Within HSE06@PBE, ordered InSe₀.₅S₀.₅ (R3m, No. 160) (at p = 4 GPa) is found to have a computed electronic band gap of 1.20 eV.
Within r²SCAN, LiMg (P4/mmm, No. 123) (using the LiBi cell parameters) is found to have a computed electronic band gap of 0.00 eV.